First-principles data

Formula & Space group & measured & Theory & Remark & Formation energy [eV per atom] \\
\hline
wolframite-type TaGaO$_4$ & - & - & mBEEF & doubtful: it includes the strain energy of another functional's geometry & -2.64 \\
Sn$_3$Sc$_8$GeN$_2$ & Amm2, #38 & - & HSE & doubtful: it includes the strain energy of another functional's geometry & -1.14 \\
In$_6$Ag$_7$ & R$\bar{3}$m, #166 & - & r²SCAN & - & -0.01 \\
MnCoTe2 & P-4m2 & - & r2SCAN+rVV10 & doubtful: it includes the strain energy of another functional's geometry & -0.15 \\
HgMg$_2$S$_3$ & Fdd2, #43 & - & r2SCAN-L & doubtful: it includes the strain energy of another functional's geometry & -1.11 \\
Ni$_3$Cu$_4$Mo & Pmm2, #25 & - & r2SCAN+rVV10 & - & 0.17 \\
Ga$_6$PSb$_3$As$_2$ & C2, #5 & - & PET-OMat-S (machine-learned potential) & - & -0.21 \\
GaIn$_5$Se$_3$S$_3$ & P3m1, #156 & - & TM & doubtful: it includes the strain energy of another functional's geometry & -0.52 \\
Cu$_2$Pt$_3$ & P$\bar{3}$m1, #164 & - & HSE & doubtful: it includes the strain energy of another functional's geometry & -0.18 \\
Hf3Zr2ScCoBi2 & Ama2 & - & GGA-PBEsol & - & -0.37 \\
TlCl & Fm$\bar{3}$m, #225 & TlCl (cubic, Pm-3m): formation enthalpy = -204 kJ/mol (298 K) & r²SCAN & - & -1.16 \\
Rh₂Fe₂SrBaP₄ & C222 & - & GGA-PBEsol & - & -0.96 \\